{"formula": "4H-silicon carbide", "case": "Al–Cl complex (Al_Si–Cl_C), 4H polytype, charge -1, spin 1/2, on the hexagonal site of C and the quasi-cubic site of Si, about C1 symmetry, nucleus: Si with 3 C at 1.83 to 1.84 Å, 1 Cl at 2.47 Å and 1 Si at 2.63 Å, with the most spin", "xc": "HSE06", "remark": "the isotropic part lacks core polarization", "²⁹Si isotropic hf coupling (A_xx + A_yy + A_zz)/3 [MHz]": -128, "b(²⁹Si) (A∥ = a + 2b) [MHz]": -45.4}
{"formula": "silicon", "case": "Zn–Ni complex (Zn_Si–Ni_i), charge 0, spin 1, about C3v symmetry, nucleus: Si with 4 Si at 2.36 Å, 5.99 Å from the atom with the most spin, mean of 6 alike", "xc": "r2SCAN on HSE06 geometries", "remark": "the ground state is unsure; the isotropic part lacks core polarization", "²⁹Si isotropic hf coupling (A_xx + A_yy + A_zz)/3 [MHz]": -8.06, "b(²⁹Si) (A∥ = a + 2b) [MHz]": -1.62}
{"formula": "zinc-blende SiGe", "case": "Co replacing Si (Co_Si), an ordered alloy, charge -1, spin 1, about Cs symmetry, nucleus: Si with 4 Ge at 2.41 to 2.42 Å, 3.85 Å from the atom with the most spin, mean of 2 alike", "xc": "PBEsol on HSE06 geometries", "remark": "the isotropic part lacks core polarization", "²⁹Si isotropic hf coupling (A_xx + A_yy + A_zz)/3 [MHz]": 3.10, "b(²⁹Si) (A∥ = a + 2b) [MHz]": 0.38}
{"formula": "beta-silicon nitride", "case": "interstitial Ir (Ir_i), charge +1, spin 1, about S6 symmetry, nucleus: Si with 4 N at 1.72 to 1.76 Å, 3.47 Å from the atom with the most spin, mean of 6 alike", "xc": "r2SCAN on HSE06 geometries", "remark": "the isotropic part lacks core polarization", "²⁹Si isotropic hf coupling (A_xx + A_yy + A_zz)/3 [MHz]": 1.78, "b(²⁹Si) (A∥ = a + 2b) [MHz]": -0.30}